DFT results

At the PBEsol level, a neutral Ga-on-As antisite in Sc2Ta2GaAs (F222) (36-atom cell, from the pure elements) (remark: doubtful: it includes the strain energy of another functional's geometry) shows a ΔEf of 1.53 eV.